DFT results

The recoil ejection of SiHF from the surface of Si(110) surface capped with one H per outermost atom and then modified by adding HF at an areal density of 0.8 nm⁻² (center-of-mass impulse on SiHF along the outward normal, with its Si atom 1.45 Å below the highest atom and 2 Si-Si bonds to the substrate, cell area 1.25 nm², T = 0 K) was studied in r2SCAN, where its mean length of its Si-Si bonds to the surface (before the kick) equals 2.37 Å, its Si-H bond length within the group (before the kick) equals 1.49 Å, its Si-F bond length within the group (before the kick) equals 1.62 Å and its total Bader charge of the group (before the kick) equals -0.12 e.